First-principles data

When the Ta-Ru-Bi compound TaRuBi (F4̄3m) is calculated with DFT-PBEsol, the conduction-band effective mass is 0.21 m0.
We ran DFT-PBEsol on Zn₅CdS₃Se₃ (P3m1) and found that its conduction-band effective mass is 0.12 m0.
When PtNiO4 (C2/m) is calculated with SCAN+rVV10, the conduction-band effective mass is 1.01 m0.
We ran PBEsol+D3 on BeMgCd2TeSe3 (Cm) and found that its conduction-band effective mass is 0.12 m0.
We ran TPSS on the copper scandium telluride CuScTe₂ (R3m) and found that its conduction-band effective mass is 1.81 m0.
When the zinc bismuth zirconium oxide ZnBi₂ZrO₆ (R3) is calculated with TM, the conduction-band effective mass is 0.71 m0.
We ran N12 on PRhF₆ (R3̄) and found that its conduction-band effective mass is 5.33 m0.
When GaAlIn₂As₂Sb₂ (Pm) is calculated with DFT (r2SCAN) (remark: doubtful: the gap is so narrow that the bands may be inverted), the conduction-band effective mass is 0.03 m0.